Simulation summary

We ran r²SCAN+rVV10 on R-3m Bi2Te2S(0001) on F-43m InP(111)B and found that its work of separation W_sep is 0.294 J/m^2, its shortest nearest-neighbor distance across the interface is 3.60 Å and its interfacial dipole shift is -0.429 eV.